Computed values

Crystal	Method	Shortest bond from adsorbate C to surface Cu [Å]	C-H bond length within the adsorbate [Å]	Longest C-C bond length within the adsorbate [Å]	C-O bond length within the adsorbate [Å]	C-F bond length within the adsorbate [Å]
CHC(CF)O_ads on copper (111)	rev-vdW-DF2	1.94	1.11	1.51	1.23	1.36